{"formula": "BaU2O7", "sg": "I4_1/amd, #141", "xc": "r2SCAN+U", "density [g/cm3]": 7.82, "energy above the convex hull of competing phases [meV/atom]": -16}